Computed values

When Ge3Si3N8 [#6] (-0.8% equibiaxial strain in (010)) is calculated with HSE06@PBE, the computed minimum direct band gap is 5.080 eV.
When TiGe [#216] is calculated with AM05, the atomic volume is 24.1 Å³ per atom.